DFT results

formula & case & functional & remark & result \\
\hline
gas-phase reaction AlMeCl2(C2H4) → AlMeCl2 + C2H4 & - & r2SCAN-D4//PBE0-D3(BJ) & this method missed its lab check & bond dissociation energy at 298 K (as an enthalpy) 45.6 kJ/mol \\
gas-phase reaction As(OMe)3 → As(OMe)2 + OMe & - & ωB97M(2)//PBE0-D3(BJ) & not checked against measurements & bond dissociation energy at 298 K (as an enthalpy) 330.4 kJ/mol \\
gas-phase reaction Cr(mmp)3 → Cr(mmp)2 + mmp & mmp: 1-methoxy-2-methyl-2-propoxo & ωB97M(2)//PBE0-D3(BJ) & not checked against measurements & bond dissociation energy at 298 K (as an enthalpy) 339.3 kJ/mol \\
gas-phase reaction RhCp(CO)(N2) → RhCp(N2) + CO & - & r2SCAN-D4//PBE0-D3(BJ) & not checked against measurements & bond dissociation energy at 298 K (as an enthalpy) 237.6 kJ/mol \\
the gas-phase reaction As(nPr)Cl2 → AsCl2 + nPr & - & ωB97M-V//PBE0-D3(BJ) & - & bond dissociation energy at 298 K (as an enthalpy) 254.6 kJ/mol; ΔG (298 K, 1 bar) 197 kJ/mol; ΔG (500 K, 1 bar) 156 kJ/mol; ΔG (700 K, 1 bar) 116 kJ/mol \\
the gas-phase reaction Pt(MeCp)Me3 → Pt(MeCp)Me2 + Me & - & ωB97M-V//PBE0-D3(BJ) & not checked against measurements & bond dissociation energy at 298 K (as an enthalpy) 217.3 kJ/mol; ΔG (298 K, 1 bar) 165 kJ/mol; ΔG (500 K, 1 bar) 129 kJ/mol; ΔG (700 K, 1 bar) 94 kJ/mol \\
gas-phase reaction ScCl2(NHtBu) → ScCl2 + NHtBu & - & r2SCAN-D4//PBE0-D3(BJ) & not checked against measurements & bond dissociation energy at 298 K (as an enthalpy) 389.5 kJ/mol \\
gas-phase reaction TiCl3(NHiPr) → TiCl3 + NHiPr & - & ωB97M(2)//PBE0-D3(BJ) & not checked against measurements & bond dissociation energy at 298 K (as an enthalpy) 336.5 kJ/mol \\
gas-phase reaction ZrCp(OMe)3 → ZrCp(OMe)2 + OMe & - & CCSD(T)//PBE0-D3(BJ) & not checked against measurements & bond dissociation energy at 298 K (as an enthalpy) 447.9 kJ/mol \\
gas-phase reaction Sb(iBu)3 → Sb(iBu)2 + iBu & - & r2SCAN-D4//PBE0-D3(BJ) & - & bond dissociation energy at 298 K (as an enthalpy) 214.4 kJ/mol \\
gas-phase reaction YCl3(OH2) → YCl3 + H2O & - & PBE0-D3(BJ) & not checked against measurements & bond dissociation energy at 298 K (as an enthalpy) 112.1 kJ/mol; entropy of reaction at 298 K and 1 bar 120 J/(mol K) \\
the gas-phase reaction Ru(C2H4)(CO)4 → Ru(CO)4 + C2H4 & - & r2SCAN-D4//PBE0-D3(BJ) & this method missed its lab check & bond dissociation energy at 298 K (as an enthalpy) 129.6 kJ/mol \\
gas-phase reaction AlHEt2 → AlEt2 + H & - & ωB97M-V//PBE0-D3(BJ) & not checked against measurements & bond dissociation energy at 298 K (as an enthalpy) 361.1 kJ/mol; ΔG (298 K, 1 bar) 329 kJ/mol; ΔG (500 K, 1 bar) 307 kJ/mol; ΔG (700 K, 1 bar) 284 kJ/mol \\
gas-phase reaction ReCl(CO)5 → Re(CO)5 + Cl & - & r2SCAN-D4//PBE0-D3(BJ) & - & bond dissociation energy at 298 K (as an enthalpy) 342.1 kJ/mol \\
gas-phase reaction Mo(NtBu)2(NH2)2 → Mo(NtBu)2(NH2) + NH2 & - & ωB97M(2)//PBE0-D3(BJ) & not checked against measurements & bond dissociation energy at 298 K (as an enthalpy) 357.3 kJ/mol \\
gas-phase reaction TeH(SiMe3) → TeH + SiMe3 & - & r2SCAN-D4//PBE0-D3(BJ) & spin-orbit coupling is treated only roughly & bond dissociation energy at 298 K (as an enthalpy) 269.7 kJ/mol \\
gas-phase reaction ZrCl3(NMe2) → ZrCl2(NMe2) + Cl & - & r2SCAN-D4//PBE0-D3(BJ) & not checked against measurements & bond dissociation energy at 298 K (as an enthalpy) 488.8 kJ/mol \\
gas-phase reaction PtCl → Pt + Cl & - & ωB97M-V//PBE0-D3(BJ) & not checked against measurements; spin-orbit coupling is treated only roughly; a ground state's spin is unsure; the program warned about an electronic state & bond dissociation energy at 298 K (as an enthalpy) 295.8 kJ/mol; ΔG (298 K, 1 bar) 266 kJ/mol; ΔG (500 K, 1 bar) 246 kJ/mol; ΔG (700 K, 1 bar) 225 kJ/mol \\
gas-phase reaction Sb(CF3)Cl2 → SbCl2 + CF3 & - & r2SCAN-D4//PBE0-D3(BJ) & - & bond dissociation energy at 298 K (as an enthalpy) 202.4 kJ/mol \\
gas-phase reaction Se(SiH3)2 → Se(SiH3) + SiH3 & - & ωB97M-V//PBE0-D3(BJ) & - & bond dissociation energy at 298 K (as an enthalpy) 317.7 kJ/mol; ΔG (298 K, 1 bar) 273 kJ/mol; ΔG (500 K, 1 bar) 241 kJ/mol; ΔG (700 K, 1 bar) 209 kJ/mol \\
the gas-phase reaction Hf(OMe)3(OiPr) → Hf(OMe)2(OiPr) + OMe & - & ωB97M(2)//PBE0-D3(BJ) & not checked against measurements & bond dissociation energy at 298 K (as an enthalpy) 485.2 kJ/mol \\
the gas-phase reaction BF3(PMe3) → BF3 + PMe3 & - & CCSD(T)//PBE0-D3(BJ) & - & bond dissociation energy at 298 K (as an enthalpy) 57.1 kJ/mol \\
the gas-phase reaction Te(CF3)Cl → TeCl + CF3 & - & CCSD(T)//PBE0-D3(BJ) & spin-orbit coupling is treated only roughly & bond dissociation energy at 298 K (as an enthalpy) 201.8 kJ/mol \\
gas-phase reaction GaMe2(SiH3) → GaMe2 + SiH3 & - & ωB97M-V//PBE0-D3(BJ) & not checked against measurements & bond dissociation energy at 298 K (as an enthalpy) 288.9 kJ/mol; ΔG (298 K, 1 bar) 246 kJ/mol; ΔG (500 K, 1 bar) 216 kJ/mol; ΔG (700 K, 1 bar) 186 kJ/mol \\